monoclinic vanadium rhenium silicide (VReSi₄) [C2/m], (100) face, 19.1-Å-thick slab by r²SCAN → computed band gap 0.00 eV
cuprite Cu₂O, (111) face, 12.5-Å-thick slab by vdW-DF-cx → computed band gap 0.45 eV [experimental value: bulk Cu2O (Pn-3m): band gap 2.0 eV (0 K)]